{"compound": "amorphous As42S58", "method": "r2SCAN with HSE06's shift", "remark": "a learned potential made the glass", "refractive index at 1550 nm": 2.474}